Computed values

When the aqueous cleavage of the Hf-O bond of Hf(OH)F2-OHf(OH)3 (a cluster model of HfO2) by H3PO4 (3 further explicit waters, etchant at 1 mol/L, a path on which the metal first binds the new group) is calculated with PBE0-D3(BJ)/SMD//B3LYP-D4 (remark: this method missed its lab check; the change with temperature is unreliable; the metal has fewer neighbors than in many solids, so may react far more easily than its film; the metal may hold too few waters; ωB97M-V's barriers on metals are below measured ones; forms with a further bridge, which can be much lower, were left out), the log10 of the pseudo-first-order Eyring rate constant per bond in s⁻¹ at 80 °C and 1 mol/L etchant is 5.3 and the log10 of the pseudo-first-order Eyring rate constant per bond in s⁻¹ at 160 °C and 1 mol/L etchant is 6.2.
When Ga on In's site next to N on O's site in bixbyite In2O3 (Ia-3) (charge +3, C1 symmetry, local vibrational mode: the only one, mainly a stretch of O-N) is calculated with r2SCAN meta-GGA (remark: its lab check passed, but had no case like this), the Δω_harm (¹⁴N → ¹⁵N at the defect N) is -25.2 cm^-1 and the ¹⁶O → ¹⁸O isotope shift of the harmonic frequency for an O atom 1.25 Å from the defect N atom is -37.9 cm^-1.
We ran r2SCAN meta-GGA on an O atom (bonded to 2 In and 1 Ga; 2.62 Å from the defect) at interstitial H (charge +1; as a hydroxyl; nearest metals Ga at 2.5 Å, In at 2.5 Å, Ga at 2.7 Å, In at 2.7 Å and Ga at 3.0 Å) in amorphous In-Ga-O with In:Ga = 3:1 (remark: such values missed their lab check; a learned potential made the glass; includes a lasting rearrangement of the glass) and found that its C_Q (e²qQ/h) of ¹⁷O is 4.12 MHz and its EFG asymmetry parameter η is 0.65.
We ran rev-vdW-DF2 on HI* → H* + I* on (CH₃)₃CN-precovered Mo(110) (2.9 (CH₃)₃CN/nm²) (A = 1.75 nm²) (remark: the saddle is mainly another motion than the bond's breaking) and found that its breaking I-H bond distance at the TS is 1.77 Å, its magnitude of the TS imaginary frequency with the slab atoms held fixed is 188 cm^-1, its net adsorbate charge at the transition state from Bader analysis is -0.17 e and its zero-point energy correction to the forward activation energy is 0.00 eV.
When the reaction HF(g) → HF(surface, split or whole) on rearranged form of fluorinated monoclinic HfO2(-111), with F, after adsorbing 3.1 HF per nm² (1.31 nm² cell) is calculated with HSE06//r2SCAN+rVV10 (remark: not checked against measurements; a rebuilt layer, which a real surface needn't reach), the average reaction energy from zero to this coverage is -1.20 eV and the mean energy of reaction for raising the coverage from 1.5 per nm² to this value is -1.14 eV.
We ran binary-encounter-Bethe (BEB) theory on Hartree-Fock orbitals with an ωB97M-V threshold on gaseous SnMe3Br (name: bromotrimethyltin) (remark: this method missed its lab check) and found that its maximum total electron ionization cross section σ_max is 16.9 Å².
When niobium adatom on a free-standing trigonal-prismatic (2H) WSe₂ monolayer is calculated with r2SCAN+rVV10 with spin–orbit coupling (remark: the same atoms are lower as another defect; such values missed their lab check), the (2+/+) CTL above the VBM is -0.62 eV, the (2+/+) CTL below the CBM is 2.04 eV, the CTL (+2/+1) w.r.t. vacuum is -5.71 eV, the (+/0) CTL above the VBM is 0.40 eV, the (+/0) CTL below the CBM is 1.01 eV and the CTL (+1/0) w.r.t. vacuum is -4.69 eV.
We ran harmonic transition-state theory on rev-vdW-DF2 on the reaction H2* → 2 H* on Si-terminated tetragonal WSi2(112) precovered with 12.1 Si per nm² (1.24 nm² cell) (remark: this method missed its lab check on clean surfaces' barriers; the surface itself rearranges) and found that its log10 k_fwd (s⁻¹) at 200 °C is 0.8, its log10 k_fwd (s⁻¹) at 300 °C is 2.4, its log10 k_fwd (s⁻¹) at 400 °C is 3.4, its log₁₀(k_−1/s⁻¹), reverse step, per site with θ = 1 for each reacting adsorbate, T = 300 °C is 1.6 and its log10 of the fraction of gas-phase collisions with the surface that lead to reaction at 300 °C is -9.2.
We ran r2SCAN+rVV10 on a 180° (112̄0) domain wall in the R3c phase of LiNbO₃ (the Y wall) and found that its average lithium bond length within a domain is 2.132 Å, its average niobium bond length within a domain is 2.004 Å, its mean bond distance around Li atoms at the domain wall is 2.143 Å, its mean bond distance around Nb atoms at the domain wall is 1.993 Å, its avg. Li bond length, DW migration TS is 2.151 Å and its avg. Nb bond length, DW migration TS is 1.992 Å.
We ran r2SCAN+rVV10 on the band of the bend of CH bonded to two C and Hf (mixed with the C-C stretch of CH bonded to two C and Hf; the 4th highest in wavenumber of 6 such; 2 modes per cell) at the reacting site before the step O-Hf(C5H5)(NMe2)(OH)* + H2O → O-Hf(C5H5)(OH)2* + HNMe2 (earlier: HfCp(NMe2)3 binds at O-H and loses NMe2 as HNMe2, then H2O replaces the grafted group's NMe2 with OH, releasing HNMe2) on α-cristobalite SiO₂(101) slab bearing 4.9 single silanols (≡Si-OH) per square nanometer of surface (simulation cell of 1.6 nm²) (remark: such values missed their lab check in r2SCAN+rVV10) and found that its intensity-weighted ⟨ν̃_harm⟩ is 1034 cm^-1 and its harmonic vibrational frequency upon H-to-D isotopic substitution is 784 cm^-1.
We ran rev-vdW-DF2 on the band of the bend of OH bonded to two Al and Hf (the lower in wavenumber of 2 such; 2 modes per cell) at the reacting site before the step O-H* + O-Hf(OH)3* → (O)2Hf(OH)2* + H2O (earlier: HfCl4 binds at O-H and loses Cl as HCl, then H2O replaces the grafted group's Cl with OH, releasing HCl (three times)) on hydroxylated α-Al₂O₃(0001) surface with 15.3 bridging OH groups per nm² (simulation cell of 1.4 nm²) (remark: not checked against measurements; less sure, as it couples to atoms that were held) and found that its out-of-plane IR intensity per cell is 6.7 km/mol.
We ran r2SCAN on HSE06 geometries on Cl on O's site next to Hf on Zr's site in monoclinic ZrO2 (P21/c) (charge 0, spin 1/2, on the O site with 3 Zr at a mean 2.09 Å, about C1 symmetry, nucleus: Cl with 1 Hf at 2.42 Å, 2 Zr at 2.44 to 2.59 Å and 3 O at 2.65 to 2.70 Å, part of the defect, 2.44 Å from the atom with the most spin) and found that its atomic spin population (Voronoi partitioning) is 0.013 electrons.